DFT results

## Pd2Au4In3, (001) film, about 8 Å thick (on the ordered crystal's own axes), with Ag for the outermost In
GGA-PBEsol results
mean density of states in a window of roughly ±0.2 eV centred on E_F: 0.382 states/eV per atom

## intermetallic NbMo, (110) slab, about 9 Å thick, with Ta for the outermost Nb
HSE06 results
mean density of states in a window of roughly ±0.2 eV centred on E_F: 0.702 states/eV per atom

## lanthanum silver tin germanide (LaAg2SnGe) (I4mm), (100)-oriented surface, 4.4 Å film
r²SCAN results
mean density of states in a window of roughly ±0.2 eV centred on E_F: 0.314 states/eV per atom

## calcium scandium selenide (CaScSe2) (P4/mmm)
OFR2 results
mean density of states in a window of roughly ±0.2 eV centred on E_F: 0.439 states/eV per atom
Fermi-surface average of v_F: 5.358 10⁵ m/s